## 4H-carborundum, titanium-for-silicon substitution paired with the silicon vacancy, hk configuration on the Si sublattice, M = 2 μB (q = 0) and 3 μB (q = -1), metastable geometry in the 0 charge state
DFT-r2SCAN results
remark: the same atoms are lower as another defect; may be a broken-symmetry spin state; the spin is unsure; the pair isn't bound at some charges; this method missed its lab check
(0/1−) charge transition level above the VBM: 0.63 eV
(0/1−) charge transition level below the CBM: 1.97 eV

## initially bare TiO$_2$-terminated tetragonal SrTiO$_3$(001) surface with 2 F in place of each of 5.0 O per nm², lateral cell area of 1.21 nm²
r2SCAN+rVV10 results
remark: a rebuilt layer, which a real surface needn't reach; the slab may be too thin
mean Bader charge (added F bonded to 2 Sr and 2 Ti, with at least one of those over 0.6 Å above it): -0.81 e
mean F-Sr bond length (added F bonded to 2 Sr and 2 Ti, with at least one of those over 0.6 Å above it): 2.628 Å
mean F-Ti bond length (added F bonded to 2 Sr and 2 Ti, with at least one of those over 0.6 Å above it): 2.136 Å

## Co(CO)$_3$(NO) on Co/Si-terminated CoSi(100) with 3.4 preadsorbed CO per nm², simulation cell of 1.17 nm² in the surface plane
rev-vdW-DF2 results
remark: an adsorbed state may be short-lived; it may split as it lands
longest C-O bond length in the adsorbate: 1.17 Å
d(Co–N) in the adsorbate: 1.82 Å
d(N–O) in the adsorbate: 1.34 Å

## wurtzite ZnO in P63mc, Cu on Zn's site next to Na on Zn's site, in its lowest form at each charge
DFT-r2SCAN results
remark: not checked against measurements
P$_{min}$ (q = -1, E$_F$ at VBM), lowest principal value of the elastic dipole tensor P$_{ij}$ (P > 0 for expansion): 1.6 eV
elastic dipole tensor, middle principal component, q = -1, E$_F$ at VBM, positive if the defect expands the lattice: 3.9 eV
elastic dipole tensor, max. principal value (q = -1, E$_F$ at VBM, > 0 for expansion): 4.2 eV

## amorphous Ga-Zn-O with Ga:Zn = 1:5, O atom (bonded to 4 Zn; 3.13 Å from the defect) at interstitial H (charge +1; as a hydroxyl; nearest metals Zn at 2.3 Å, Zn at 2.5 Å, Zn at 2.5 Å, Zn at 2.6 Å and Zn at 2.7 Å)
DFT-r2SCAN results
remark: such values missed their lab check; a learned potential made the glass
electric quadrupole coupling constant C_Q of the O-17 nucleus: -1.29 MHz
asymmetry parameter of the nuclear quadrupole interaction: 0.45

## gaseous Mo(CH2CHCHCH2)2
r2SCAN-D4//ωB97X-D3(BJ) results
singlet–triplet energy difference (singlet minus triplet): 23.2 kJ/mol

## otherwise clean Si(001)-2×1, with its top layer of Ge, reaction SiHCl2* → SiCl2* + H* (decomposition of an adsorbed fragment; the group's H moves to a surface Ge atom that is two bonds from its site) at the two atoms of one dimer (Ge-SiHCl2 and Ge-H), 2.36 nm² cell
r2SCAN+rVV10 results
remark: a bare dimer is flat rather than buckled in some state; its electronic state is in doubt; the reference surface relaxed to a lower form
TS distance between the H and Ge atoms that become bonded: 1.66 Å
d(Si–H) at the TS (bond cleaved): 2.08 Å
minimum possible magnitude of the imaginary frequency at the saddle point: 672 cm-1

## clean Ge(100)-p(2×2) with buckled dimers, Cl atom (bonded to Si, and to Ge of the surface) of intact adsorbed Si2Cl6, at a coverage of 0.78/nm²
r2SCAN ΔSCF on r2SCAN+rVV10 geometries results
remark: not checked against measurements; at best metastable, as a reacted form is lower
Cl 2p3/2 core-electron binding energy shift (ΔCEBE) relative to Cl bound to Si in an isolated Si$_2$Cl$_6$ molecule: -2.02 eV
initial-state component of the Cl 2p3/2 binding energy shift with respect to Cl bound to Si in gaseous Si$_2$Cl$_6$: 0.33 eV
Cl 2p3/2 core-level shift minus its initial-state part, relative to Cl bonded to Si in gas-phase Si$_2$Cl$_6$: -2.35 eV

## layered hexagonal Al$_{0.75}$Sc$_{0.25}$N co-doped with 4.17 cat% Ca and 4.17 cat% Hf, held flat, 0 GPa, Al$_{32}$Sc$_{12}$Hf$_2$Ca$_2$N$_{48}$ quasirandom supercell, single configuration
r2SCAN+rVV10 results
remark: not checked against measurements
ΔE vs. wurtzite (B4): 95.9 meV per formula unit

## Ni(acac)2 adsorbed on Ni/Si-terminated NiSi(111) precovered with 7.8 Ni per nm², 1.54 nm² cell, acac: acetylacetonate
r2SCAN+rVV10//rev-vdW-DF2 results
remark: the same calculation in rev-vdW-DF2 missed its lab check on clean surfaces
adsorption energy ΔE$_{ads}$ (exothermic negative): -3.37 eV
ΔE$_{ads}$ relative to the clean surface (positive = weaker adsorption): -0.51 eV

## amorphous In-Ga oxide (In:Ga = 1:1), Ga atom (bonded to 5 O at 1.90 to 2.04 Å), defect-free, quenched sample 5
LAK on r2SCAN geometries results
remark: such values missed their lab check; a learned potential made the glass
⁷¹Ga quadrupole coupling C_Q (eQV_zz/h): 14.3 MHz

## F-covered Ag(111) at a coverage of 27.8 F atoms/nm², starting from the clean surface, lateral cell area of 0.86 nm²
RPBE//r2SCAN+rVV10 results
remark: a rebuilt layer, which a real surface needn't reach; r2SCAN+rVV10 missed its lab check on level shifts
electronic work function: 5.50 eV
modification-induced work function change, ΔΦ: 1.24 eV

## Si adatom on Al(100)
DFT-PBEsol results
remark: the same calculation in r2SCAN+rVV10 missed its lab check on barriers
hopping barrier along the easiest diffusion direction: 0.917 eV

## non-crystalline GeS$_2$, one triplet O2 molecule, static, min.-energy site, 1 cell, d(center–nearest atom) = 2.77 Å in pristine glass, min. contact d(O···S) = 3.29 Å
r2SCAN+rVV10 results
remark: a learned potential made the glass; the search can miss sites where the gas takes an electron or reacts
rigid-host harmonic ω$_{max}$ of the guest: 1600 cm-1
2nd largest harmonic wavenumber of the guest species with the host immobilized: 110 cm-1
3rd largest harmonic wavenumber of the guest species with the host immobilized: 90 cm-1
4th highest harmonic normal-mode frequency of the gas species with the glass network fixed: 70 cm-1
5th highest harmonic normal-mode frequency of the gas species with the glass network fixed: 60 cm-1
6th highest harmonic normal-mode frequency of the gas species with the glass network fixed: 30 cm-1

## polar o-Hf$_{0.25}$Zr$_{0.75}$O$_2$ with 6.25% of the cations replaced by Si, at zero stress, single quasirandom Zr$_{23}$Hf$_7$Si$_2$O$_{64}$ supercell without domain walls, tensor axes: 1 long axis, 3 along P (P = 0 in fluorite)
DFT (LDA) results
remark: not checked against measurements; a more distorted form of the stress-free polar phase is lower
33 component of the piezoelectric stress tensor e: -2.06 C/m2
31 component of the piezoelectric stress tensor e: -1.58 C/m2
32 component of the piezoelectric stress tensor e: -1.90 C/m2
15 component of the piezoelectric stress tensor e: -0.32 C/m2
24 component of the piezoelectric stress tensor e: 1.26 C/m2

## free-standing (101) slab of tetragonal (P42/nmc) HfO$_2$ with 5 cation layers, top and bottom surfaces each with 6 H$_2$O added per 45 Å², Miller indices of the 3.6 × 3.6 × 5.2 Å cell
PBEsol on r2SCAN+rVV10 geometries results
remark: the same calculation in r2SCAN+rVV10 missed its lab check; the bare film is only metastable
energy of adsorption on the initially bare film, per H$_2$O (negative when energetically favoured): -1.005 eV

## WSi$_2$ (C11b) (211) twin boundary with B on Si sites, one impurity atom per 0.85 nm²
DFT-r2SCAN results
remark: not checked against measurements
surface segregation energy from a substitutional site in bulk WSi$_2$, solute at its most stable site on either fracture surface (negative if bound): -0.20 eV

## alpha-quartz germanium(IV) oxide in P3$_1$21, No. 152, hafnium-for-germanium substitution, charge +1, spin 1/2, about C1 symmetry, nucleus: Ge with 4 O at 1.71 to 1.85 Å, 1.85 Å from the atom with the most spin
r2SCAN on HSE06 geometries results
remark: the isotropic part lacks core polarization
isotropic ⁷³Ge hyperfine constant: 10.7 MHz
b(⁷³Ge) (hyperfine tensor with A∥ = a + 2b): 0.36 MHz

## a-InGaZnO (In:Ga:Zn = 1:1:4), O atom (neighbours Ga at 1.87 Å (which has 4 O), Ga at 1.91 Å (5 O), Zn at 2.02 Å (4 O)), pristine structure from quench run 6
LAK ΔSCF on r2SCAN geometries results
remark: not checked against measurements; a learned potential made the glass
O 1s core-level shift (CLS) from the mean O binding energy in the pristine film: 0.41 eV

## AlI$_3$* → AlI$_2$* + I* on Al/Rh-terminated RhAl(110) with 4.9 I/nm² preadsorbed, simulation cell of 1.01 nm² in the surface plane
optB88-vdW//rev-vdW-DF2 results
remark: the same calculation in rev-vdW-DF2 missed its lab check on clean surfaces' barriers; the barrier may be too high, as the path starts above the reactants' lowest state; any barrier to entering the layer is left out; no saddle, and the path may rise further
top of the proposed energy profile, with the gas-phase reactant as the zero of energy: -0.22 eV

## zinc-blende GaAs in F-43m, Ga on As's site next to Ga on As's site, charge 0, spin 1, about Cs symmetry, nucleus: As with 4 Ga at 2.45 to 2.47 Å, 3.98 Å from the atom with the most spin
DFT-HSE06 results
remark: the ground state is unsure; the isotropic part lacks core polarization; in a test radical the isotropic part was over 25% off the all-electron value
A$_{iso}$(⁷⁵As): 12.7 MHz
⁷⁵As anisotropic HFCC (A∥ − A$_{iso}$)/2: 9.36 MHz

## acid-hydrolytic rupture of the Si–N linkage of Si(NH$_2$)$_3$-NH$_2$ (a molecular model of silicon nitride) by H$_3$O⁺ in aqueous media, with 6 extra explicit water molecules and 1 M etchant, via an associative route
ωB97M-V/C-PCM//B3LYP-D4 results
remark: this method missed its lab check; ωB97M-V's Si-N barriers are far below those from measured etch rates
largest free energy barrier at 25 °C measured from the reactants or any preceding on- or off-pathway minimum: 30.6 kJ/mol
base-10 logarithm of the per-bond Eyring rate in s⁻¹ at 25 °C and an etchant concentration of 1 mol L⁻¹: 7.4

## a-InGaZnO$_4$ surface at a coverage of 6.9 OH/nm², band of the rock of CH3 bonded to C (mixed with the twist of CH2 bonded to C and Zn; the lower in wavenumber of 2 such; 2 modes per cell) at the reacting site after the step O-H* + ZnEt2 → O-ZnEt* + C2H6, lateral cell size 1.2 nm²
DFT-PBEsol results
remark: not checked against measurements; one small patch, and a learned potential made the glass; the product may have lower forms; rough, from few k-points
absolute IR intensity A per cell (E ∥ surface, both directions summed): 8.2 km/mol

## corundum (aluminum(III) oxide), calcium-for-aluminum substitution, charge +1, spin 1, about C1 symmetry, nucleus: O with 3 Al at 1.86 to 1.95 Å, 1 O at 2.14 Å and 1 Ca at 2.16 Å, 2.14 Å from the atom with the most spin
DD-PBE0 on HSE06 geometries results
isotropic hyperfine parameter a for ¹⁷O: -35.9 MHz
anisotropic ¹⁷O hyperfine coupling constant b (A∥ = a + 2b): -36.9 MHz
quadrupolar coupling constant χ of oxygen-17: -6.99 MHz
integrated spin magnetization in the atom's Voronoi volume: 0.439 electrons